First-principles data

Within PBEsol on rescaled r2SCAN geometries, the V_Nb–F complex in Nb$_2$N (space group P$\bar{3}$1m, No. 162) (3 Nb and 3 N around the fluorine atom) (remark: not checked against measurements) is found to have a binding energy of interstitial fluorine to the vacancy excluding ZPE (positive for attraction) of 2.53 eV and an E$_b$(F–vacancy) for interstitial F (positive = bound, incl. r²SCAN ZPE) of 2.55 eV.
Within RPBE on rescaled r2SCAN geometries, the V_C–F complex in MoC (space group P$\bar{6}$m2, No. 187) (6 Mo and 8 C around the fluorine atom) (remark: not checked against measurements) is found to have a binding energy of interstitial fluorine to the vacancy excluding ZPE (positive for attraction) of 4.46 eV and an E$_b$(F–vacancy) for interstitial F (positive = bound, incl. r²SCAN ZPE) of 4.47 eV.